First-principles data

Task: estimate the r2SCAN result for Ni<sub>5</sub>Ge<sub>3</sub> [C2/c, #15].
Answer: net spin moment 0.00 Bohr magnetons per atom

Q: What does r²SCAN+rVV10 give for Cs<sub>2</sub>Ni<sub>3</sub>In<sub>5</sub> [R-3m, #166]?
A: The net spin moment is 0.00 Bohr magnetons per atom.

Q: What does r²SCAN+U give for V<sub>2</sub>MoO<sub>7</sub> [P2<sub>1</sub>3, #198]?
A: The net spin moment is 0.20 Bohr magnetons per atom.

Q: What does r2SCAN give for CsLa<sub>8</sub>Zn<sub>4</sub>Ge<sub>3</sub>AsO<sub>9</sub> [P2<sub>1</sub>/m, #11]?
A: The net spin moment is 0.00 Bohr magnetons per atom.